Calculated properties

Crystal & System & Functional & Remark & Result \\
\hline
amorphous phase of In-Ga-Zn-O with 2:3:1 cation stoichiometry & O atom (bonded to 1 In and 2 Ga; 3.37 Å from the defect) at an O vacancy (charge +2; the missing O was bonded to 2 Ga and 1 Zn; nearest metals Zn at 1.6 Å, Ga at 2.4 Å, Ga at 2.7 Å, Zn at 3.5 Å and Ga at 3.5 Å) & LAK on r2SCAN geometries & such values missed their lab check; a learned potential made the glass & ¹⁷O quadrupole coupling constant (C_Q) 3.92 MHz \\
low-density a-InGaZnO4 (ρ = 5.24 g/cm³) & O atom (bonded to 2 In, 1 Ga and 1 Zn at 1.84 to 2.30 Å), defect-free, quenched sample 6 & LAK on r2SCAN geometries & such values missed their lab check; a learned potential made the glass & ¹⁷O quadrupole coupling constant (C_Q) -2.68 MHz \\
amorphous In-Ga-Zn oxide (In:Ga:Zn = 4:2:3) & O atom (bonded to 2 In, 1 Ga and 1 Zn; 3.22 Å from the defect) at interstitial H (charge -1; as H on metal; nearest metals In at 1.7 Å, In at 2.4 Å, In at 3.1 Å, Zn at 3.3 Å and Zn at 3.6 Å) & LAK on r2SCAN geometries & such values missed their lab check; a learned potential made the glass; usually not the lowest form at this charge & ¹⁷O quadrupole coupling constant (C_Q) -2.32 MHz \\
amorphous phase of In-Ga-Zn-O with 5:1:3 cation stoichiometry & O atom (bonded to 3 In and 1 Zn at 1.98 to 2.26 Å), defect-free, quenched sample 4 & LAK on r2SCAN geometries & such values missed their lab check; a learned potential made the glass & ¹⁷O quadrupole coupling constant (C_Q) 2.33 MHz \\
amorphous Ga2O3 & O atom (bonded to 3 Ga; 3.52 Å from the defect) at an O vacancy (charge +2; the missing O was bonded to 3 Ga; nearest metals Ga at 2.1 Å, Ga at 2.4 Å, Ga at 3.0 Å, Ga at 3.2 Å and Ga at 3.5 Å) & r²SCAN & such values missed their lab check; a learned potential made the glass; the structure isn't a minimum in HSE06; includes a lasting rearrangement of the glass & ¹⁷O quadrupole coupling constant (C_Q) 6.04 MHz; η_Q 0.09 \\
amorphous phase of In-Ga-Zn-O with 1:1:4 cation stoichiometry & O atom (bonded to 4 Zn at 1.95 to 2.01 Å), defect-free, quenched sample 1 & r²SCAN & such values missed their lab check; a learned potential made the glass; the sign means little, as η is near 1 & ¹⁷O quadrupole coupling constant (C_Q) 2.46 MHz; η_Q 0.94 \\
a-InGaO (In:Ga = 1:2) & O atom (bonded to 2 In and 1 Ga; 3.67 Å from the defect) at interstitial H (charge -1; as a hydroxyl; nearest metals Ga at 2.4 Å, In at 2.5 Å, In at 2.8 Å, Ga at 2.9 Å and Ga at 3.0 Å) & HSE06 on r2SCAN geometries & such values missed their lab check; a learned potential made the glass; it may ionize in a larger cell; metals trap two of the electrons, and in HSE06 such forms are almost never as stable as charge +1 & ¹⁷O quadrupole coupling constant (C_Q) 5.57 MHz \\
amorphous phase of In-Ga-Zn-O with 4:1:1 cation stoichiometry & O atom (bonded to 3 In and 1 Ga; 3.18 Å from the defect) at interstitial H (charge -1; as H on metal; nearest metals In at 1.9 Å, In at 2.1 Å, In at 2.9 Å, In at 3.0 Å and Zn at 3.4 Å) & LAK on r2SCAN geometries & such values missed their lab check; a learned potential made the glass; usually not the lowest form at this charge & ¹⁷O quadrupole coupling constant (C_Q) 1.60 MHz \\
amorphous In-Zn oxide (In:Zn = 1:2) & O atom (bonded to 1 In and 3 Zn at 1.92 to 2.18 Å), defect-free, quenched sample 1 & r²SCAN & such values missed their lab check; a learned potential made the glass & ¹⁷O quadrupole coupling constant (C_Q) -2.67 MHz; η_Q 0.18 \\
amorphous In-Ga-Zn oxide (In:Ga:Zn = 3:2:1) & O atom (bonded to 2 In and 1 Ga at 1.84 to 2.28 Å), defect-free, quenched sample 1 & r2SCAN with semicore states & such values missed their lab check; a learned potential made the glass & ¹⁷O quadrupole coupling constant (C_Q) 5.21 MHz \\
amorphous In-Ga-Zn oxide (In:Ga:Zn = 5:1:6) & O atom (bonded to 2 In and 1 Zn; 2.89 Å from the defect) at interstitial H (charge +1; as a hydroxyl; nearest metals Zn at 2.6 Å, In at 2.7 Å, In at 2.7 Å, In at 2.9 Å and Zn at 2.9 Å) & r²SCAN & such values missed their lab check; a learned potential made the glass & ¹⁷O quadrupole coupling constant (C_Q) 4.69 MHz; η_Q 0.31 \\
a-InZnO (In:Zn = 1:1) & O atom (bonded to 3 In and 2 Zn; to 2 In and 2 Zn without the defect; 3.73 Å from the defect) at an O vacancy (charge 0; the missing O was bonded to 4 In; nearest metals In at 1.9 Å, In at 2.1 Å, In at 2.2 Å, In at 2.4 Å and Zn at 3.5 Å) & HSE06 on r2SCAN geometries & such values missed their lab check; a learned potential made the glass; it may ionize in a larger cell & ¹⁷O quadrupole coupling constant (C_Q) -2.36 MHz \\
amorphous Ga-Zn oxide (Ga:Zn = 5:1) & O atom (bonded to 2 Ga and 1 Zn; 3.27 Å from the defect) at an O vacancy holding one H (charge +1; as H on metal; the missing O was bonded to 3 Ga; nearest metals Ga at 1.7 Å, Ga at 1.8 Å, Ga at 2.2 Å, Ga at 3.5 Å and Ga at 3.5 Å) & LAK on r2SCAN geometries & such values missed their lab check; a learned potential made the glass & ¹⁷O quadrupole coupling constant (C_Q) 3.79 MHz \\
amorphous phase of In-Ga-Zn-O with 1:4:1 cation stoichiometry & O atom (bonded to 2 In and 2 Ga; 2.77 Å from the defect) at interstitial H (charge -1; as H on metal; nearest metals Ga at 1.6 Å, Ga at 2.2 Å, Ga at 3.2 Å, Ga at 3.3 Å and In at 3.4 Å) & HSE06 on r2SCAN geometries & such values missed their lab check; a learned potential made the glass; usually not the lowest form at this charge; includes a lasting rearrangement of the glass & ¹⁷O quadrupole coupling constant (C_Q) -1.83 MHz \\
a-GaZnO (Ga:Zn = 1:1) & O atom (bonded to 2 Ga and 1 Zn; 3.99 Å from the defect) at interstitial H (charge -1; as a hydroxyl; nearest metals Ga at 2.4 Å, Ga at 2.5 Å, Zn at 2.5 Å, Ga at 2.7 Å and Ga at 2.9 Å) & HSE06 on r2SCAN geometries & such values missed their lab check; a learned potential made the glass; metals trap two of the electrons, and in HSE06 such forms are almost never as stable as charge +1; includes a lasting rearrangement of the glass & ¹⁷O quadrupole coupling constant (C_Q) 5.82 MHz \\
amorphous form of In2O3 & O atom (bonded to 4 In; 3.49 Å from the defect) at an O vacancy (charge +2; the missing O was bonded to 3 In; nearest metals In at 2.2 Å, In at 2.4 Å, In at 2.6 Å, In at 3.2 Å and In at 3.6 Å) & r²SCAN & such values missed their lab check; a learned potential made the glass & ¹⁷O quadrupole coupling constant (C_Q) 2.17 MHz; η_Q 0.79 \\
a-InZnO (In:Zn = 2:1) & O atom (bonded to 4 In; 3.16 Å from the defect) at an O vacancy holding one H (charge +1; as H on metal; the missing O was bonded to 3 In; nearest metals In at 2.0 Å, In at 2.1 Å, In at 2.8 Å, In at 3.3 Å and In at 3.7 Å) & HSE06 on r2SCAN geometries & such values missed their lab check; a learned potential made the glass & ¹⁷O quadrupole coupling constant (C_Q) -2.30 MHz \\
amorphous phase of In-Ga-Zn-O with 3:1:2 cation stoichiometry & O atom (bonded to 3 In; to 3 In and 1 Zn without the defect; 2.82 Å from the defect) at interstitial H (charge -1; as H on metal; nearest metals In at 1.8 Å, In at 2.1 Å, Zn at 2.6 Å, Ga at 3.1 Å and In at 3.2 Å) & r²SCAN & such values missed their lab check; a learned potential made the glass; usually not the lowest form at this charge & ¹⁷O quadrupole coupling constant (C_Q) 4.79 MHz; η_Q 0.50 \\
a-GaZnO (Ga:Zn = 2:1) & O atom (bonded to 2 Ga and 1 Zn; 2.38 Å from the defect) at an O vacancy holding two H (charge 0; as two H on metals; the missing O was bonded to 3 Ga; nearest metals Ga at 1.6 Å, Ga at 2.2 Å, Ga at 3.1 Å, Zn at 3.2 Å and Ga at 3.3 Å) & r²SCAN & such values missed their lab check; a learned potential made the glass & ¹⁷O quadrupole coupling constant (C_Q) 4.94 MHz; η_Q 0.62 \\
amorphous In-Ga-Zn oxide (In:Ga:Zn = 2:2:1) & O atom (bonded to 1 In and 2 Ga; 2.03 Å from the defect) at interstitial H (charge +1; as a hydroxyl; nearest metals Ga at 2.4 Å, Zn at 2.6 Å, In at 2.7 Å, Ga at 2.8 Å and In at 2.9 Å) & HSE06 on r2SCAN geometries & such values missed their lab check; a learned potential made the glass & ¹⁷O quadrupole coupling constant (C_Q) -5.08 MHz \\
amorphous In-Ga-Zn oxide (In:Ga:Zn = 1:1:2) & O atom (bonded to 1 In, 1 Ga and 1 Zn; 2.68 Å from the defect) at an O vacancy holding one H (charge +1; as H on metal; the missing O was bonded to 2 Ga and 1 Zn; nearest metals Ga at 1.8 Å, Ga at 2.1 Å, Ga at 3.2 Å, Zn at 3.4 Å and Zn at 3.4 Å) & r²SCAN & such values missed their lab check; a learned potential made the glass; includes a lasting rearrangement of the glass & ¹⁷O quadrupole coupling constant (C_Q) -5.45 MHz; η_Q 0.81 \\
amorphous phase of In-Ga-Zn-O with 2:1:2 cation stoichiometry & O atom (bonded to 1 In, 1 Ga and 1 Zn at 1.83 to 2.11 Å), defect-free, quenched sample 1 & r²SCAN & such values missed their lab check; a learned potential made the glass & ¹⁷O quadrupole coupling constant (C_Q) 5.04 MHz; η_Q 0.49 \\
amorphous phase of In-Ga-Zn-O with 2:1:1 cation stoichiometry & O atom (bonded to 2 In, 1 Ga and 1 Zn; 3.89 Å from the defect) at an O vacancy holding two H (charge +2; as one H on metal and a hydroxyl; the missing O was bonded to 1 In, 1 Ga and 2 Zn; nearest metals In at 1.8 Å, Zn at 2.0 Å, Zn at 2.2 Å, Ga at 2.4 Å and Zn at 3.6 Å) & r²SCAN & such values missed their lab check; a learned potential made the glass & ¹⁷O quadrupole coupling constant (C_Q) 0.63 MHz; η_Q 0.12 \\
a-InGaO (In:Ga = 3:1) & O atom (bonded to 3 In; 2.87 Å from the defect) at an O vacancy holding two H (charge 0; as two H on metals; the missing O was bonded to 1 In and 2 Ga; nearest metals Ga at 1.8 Å, In at 2.2 Å, Ga at 2.5 Å, Ga at 2.9 Å and Ga at 3.5 Å) & HSE06 on r2SCAN geometries & such values missed their lab check; a learned potential made the glass & ¹⁷O quadrupole coupling constant (C_Q) 5.29 MHz \\
amorphous phase of In-Ga-Zn-O with 1:3:2 cation stoichiometry & O atom (bonded to 2 Ga and 1 Zn; 2.62 Å from the defect) at an O vacancy (charge 0; the missing O was bonded to 1 In, 1 Ga and 2 Zn; nearest metals Ga at 1.4 Å, Zn at 1.4 Å, In at 2.5 Å, Zn at 2.7 Å and Zn at 3.4 Å) & HSE06 on r2SCAN geometries & such values missed their lab check; a learned potential made the glass & ¹⁷O quadrupole coupling constant (C_Q) 4.42 MHz \\
amorphous In-Zn oxide (In:Zn = 1:3) & O atom (bonded to 2 In and 2 Zn; 2.90 Å from the defect) at an O vacancy (charge 0; the missing O was bonded to 1 In and 3 Zn; nearest metals Zn at 1.7 Å, Zn at 1.8 Å, In at 2.0 Å, Zn at 2.4 Å and In at 3.3 Å) & HSE06 on r2SCAN geometries & such values missed their lab check; a learned potential made the glass & ¹⁷O quadrupole coupling constant (C_Q) 2.64 MHz \\
a-InZnO (In:Zn = 1:5) & O atom (bonded to 1 In and 3 Zn; 3.26 Å from the defect) at an O vacancy (charge +2; the missing O was bonded to 2 In and 2 Zn; nearest metals In at 1.8 Å, Zn at 2.2 Å, Zn at 2.5 Å, In at 2.9 Å and Zn at 3.2 Å) & HSE06 on r2SCAN geometries & such values missed their lab check; a learned potential made the glass & ¹⁷O quadrupole coupling constant (C_Q) 3.52 MHz \\
amorphous phase of In-Ga-Zn-O with 1:3:6 cation stoichiometry & O atom (bonded to 4 Zn; 3.86 Å from the defect) at interstitial H (charge -1; as a hydroxyl; nearest metals Zn at 2.4 Å, Zn at 2.4 Å, In at 2.6 Å, Zn at 2.7 Å and Zn at 2.7 Å) & LAK on r2SCAN geometries & such values missed their lab check; a learned potential made the glass; metals trap two of the electrons, and in HSE06 such forms are almost never as stable as charge +1 & ¹⁷O quadrupole coupling constant (C_Q) 2.92 MHz \\
amorphous phase of In-Ga-Zn-O with 3:1:1 cation stoichiometry & O atom (bonded to 4 In; 3.52 Å from the defect) at interstitial H (charge -1; as a hydroxyl; nearest metals In at 2.7 Å, In at 2.7 Å, In at 3.0 Å, In at 3.3 Å and In at 3.5 Å) & LAK on r2SCAN geometries & such values missed their lab check; a learned potential made the glass; it may ionize in a larger cell; metals trap two of the electrons, and in HSE06 such forms are almost never as stable as charge +1 & ¹⁷O quadrupole coupling constant (C_Q) 2.11 MHz \\